{"formula": "(1 0 0)-oriented low-temperature La₂WO₆ surface", "case": "a half layer of La₄O₂ termination above 4 O, from the bulk band edges", "xc": "DFT-HSE06", "CBM depth below vacuum [eV]": 1.6}
{"formula": "MgBeSe₂", "sg": "I4̄2d", "case": "hydrogen interstitial", "xc": "r2SCAN with HSE06 band edges", "E(+1/−1) - E_VBM [eV]": 1.68, "E_CBM - E(+1/−1) [eV]": 1.97}
{"formula": "NbS4", "sg": "C2/c", "case": "(010) surface, ending in S over 2 S, from the bulk band edges", "xc": "r2SCAN+rVV10", "CBM depth below vacuum [eV]": 3.5}
{"formula": "calcium pyrotantalate", "sg": "C2/m", "case": "hydrogen interstitial, growth conditions most conducive to defect formation", "xc": "r2SCAN with HSE06 band edges", "defect formation energy of the +1 charge state for EF at the valence band edge [eV]": -2.26, "defect formation energy of the 0 charge state for EF at the valence band edge [eV]": 2.52, "defect formation energy of the -1 charge state for EF at the valence band edge [eV]": 6.20}
{"formula": "chalcopyrite MgGeSb₂", "xc": "r2SCAN+rVV10 with HSE06 band edges", "p-type doping limit above the VBM [eV]": -0.10, "EC − EF at the n-type dopability limit [eV]": 0.12}
{"formula": "(2 2 1̄)-oriented YAg(CO₃)₂ surface", "sg": "C2/c", "case": "O termination above O and 2 O", "xc": "DFT-r2SCAN", "height of occupied surface states above the valence-band maximum (VBM) [eV]": 0.25, "mean in-plane tensile surface stress [N/m]": 1.2}
{"formula": "(0 1 1̄)-oriented CuZr₅S₁₀ surface", "sg": "P1", "case": "Cu termination above 5 S", "xc": "DFT-r2SCAN", "work function Φ [eV]": 4.7}
{"formula": "Tl4Ta2S11", "sg": "P-1", "case": "(001) surface, ending in Tl over S", "xc": "r2SCAN+rVV10", "calculated electronic band gap of the surface [eV]": 1.59}
{"formula": "(1 1 0)-oriented NaIO₂F₂ surface", "sg": "Cmcm", "case": "F termination above I, 2 O and F", "xc": "DFT-r2SCAN", "surface energy γ [J m-2]": 0.4}
{"formula": "wurtz-stannite AgCd₂GaS₄", "case": "cadmium-on-silver antisite defect", "xc": "DFT-HSE06", "remark": "further charges may be stable", "E(+1/0) - E_VBM [eV]": 2.19, "E_CBM - E(+1/0) [eV]": 0.03}
{"formula": "ZrSnF₆", "sg": "P2/c", "case": "tin-on-zirconium antisite defect", "xc": "r2SCAN+rVV10 with HSE06 band edges", "remark": "further charges may be stable", "emission linewidth at room temperature for electron capture by the -1 charge state [eV]": 0.79}
{"formula": "copper germanium sulfide", "sg": "Imm2", "case": "sulfur interstitial, growth conditions most conducive to defect formation", "xc": "r2SCAN with HSE06 band edges", "remark": "further charges may be stable", "defect formation energy with EF halfway between the VBM and CBM [eV]": 2.34}
{"formula": "LiSbF6", "sg": "R-3", "case": "S on F's site, in the growth that favours it most", "xc": "r2SCAN with HSE06 band edges", "remark": "further charges may be stable", "defect formation energy with EF halfway between the VBM and CBM [eV]": 2.37}
{"formula": "Cu2MgSiS4", "sg": "I-42m", "case": "Mg on Si's site, in the growth that favours it most", "xc": "r2SCAN with HSE06 band edges", "remark": "further charges may be stable", "defect formation energy with EF halfway between the VBM and CBM [eV]": 1.24}
{"formula": "(2 1 0)-oriented NaCl-type magnesium selenide surface", "case": "MgSe termination above MgSe", "xc": "DFT-r2SCAN", "Mg surface-atom displacement along the outward normal, referenced to the slab center [angstrom]": -0.27, "Se surface-atom displacement along the outward normal, referenced to the slab center [angstrom]": 0.10}
{"formula": "HgCd2S3", "sg": "Cc", "case": "(33-1) surface, ending in HgCd2S3 over HgCd2S3, from the bulk band edges", "xc": "r2SCAN+rVV10", "CBM depth below vacuum [eV]": 5.2}